First-principles data

Nb2WCrN4 [No. 38] by LAK (remark: doubtful: it includes the strain energy of another functional's geometry) → ΔE vs. Fmm2 order -13.85 meV per atom
Cs2AgAuI3Cl3 [No. 38], Amm2 order with 67% unlike pairs by PBEsol+D3(BJ) (remark: doubtful: it includes the strain energy of another functional's geometry) → ΔE vs. Fmm2 order -12.07 meV per atom